Calculated properties

Task: estimate the transition-state theory on HSE06-D3(BJ)//r²SCAN+rVV10 result for the reaction [C2H3O2]* + MoF6 → F* + [C2H3O2]MoF5 at a full inhibitor layer of acetic acid (bound by AcOH + OH* → C2H3O2* + H2O; 3.4 per nm²) on amorphous SiO2 with 4.1×10¹⁴ OH/cm² (1.45 nm² cell, gas at 10 Pa) (remark: not checked against measurements; an unconfirmed saddle; one patch of a glass that a learned potential made; the slab has a lower form; with estimated vibrations).
Answer: k_B T² d ln k/dT for the reaction from the adsorbed state at 400 °C 1.56 eV, lg(k/s⁻¹) for the reaction starting from the adsorbed state, 400 °C 1.5, log k_b (base 10, backward reaction, s⁻¹) at 400 °C -1.1 and log10 of the reaction probability at 400 °C -14.8